Calculated properties

Formula	Symmetry	Theory	Colour CIELAB (L*)	Colour CIELAB (a*)	Colour CIELAB (b*)	Colour CIELAB (C*)
rhombohedral YSc₂MgPd₄	R3̄m	r2SCAN	73	5	11	12
tetragonal PrScGe	I4/mmm	r2SCAN	74	3	1	3
tetragonal La₂Ni₃PdGe₄	P4̄m2	r2SCAN	74	-2	7	8
tetragonal Mg₄In₄Ga	I4/mmm	r2SCAN	95	-1	-1	1
cubic Rb₄LiCd₃F₁₂	Im3̄m	r2SCAN	15	0.00	2	2
orthorhombic Hf₆NiIr₅	Immm	r2SCAN	71	3	4	4
tetragonal Ba₂MgPt₄Sn₃	P4̄m2	r2SCAN	79	-2	15	15
Ca8Pt2In	C2/m	r2SCAN	81	0.00	7	7
YPt7Sn2Ge2	I4/mmm	r2SCAN	78	3	-3	4
Y2RuAuAl4	Amm2	r2SCAN	77	1	3	3
tetragonal WFeRhIr	I4̄m2	r2SCAN	81	-1	1	2
orthorhombic Mg₃Al₂	Cmmm	r2SCAN	94	0.00	-1	1